DFT results

1. Si2H6 adsorbed on Si-terminated C54-TiSi2(111) precovered with 10.3 CH3 per nm², 1.36 nm² cell: r2SCAN+rVV10//rev-vdW-DF2 (remark: the same calculation in rev-vdW-DF2 missed its lab check on clean surfaces; the surface itself rearranges; the layer rearranges into a lower form than its reference; an adsorbed state may be short-lived; the layer has a lower arrangement that the search missed; may include a further rebuilding of the surface; it binds differently on the clean surface) change in adsorption energy from the clean surface (positive if weaker) 0.30 eV
2. MoCp2Cl2 adsorbed on Mo(110) precovered with 24.0 B per nm², surface cell area 1.75 nm²: r2SCAN+rVV10//rev-vdW-DF2 (remark: the same calculation in rev-vdW-DF2 missed its lab check on clean surfaces; an adsorbed state may be short-lived; it may split as it lands; the search may have missed a lower arrangement of the layer; the clean surface was searched harder than the layer; it binds differently on the clean surface) change in adsorption energy from the clean surface (positive if weaker) 1.49 eV